Compound; Space group; System; Theory; Result
Co4RhNiAl6; Imm2; -0.5% uniaxial strain along [001]; PBEsol; "longest Rh–neighbour distance in the first coordination sphere 2.865 angstrom; mean ε_trans 0.151 %"
monoclinic RhCoRu2Ni2; Cm; external pressure of 4 GPa; PBEsol; "longest Rh–neighbour distance in the first coordination sphere 2.629 angstrom; ΔV/V_0 -1.407 %"
orthorhombic MgRh4Al3; Cmmm; +1.5% (001) biaxial strain; r2SCAN; "longest Rh–neighbour distance in the first coordination sphere 3.155 angstrom; out-of-plane strain ε_⊥ for the (001) orientation -0.935 %"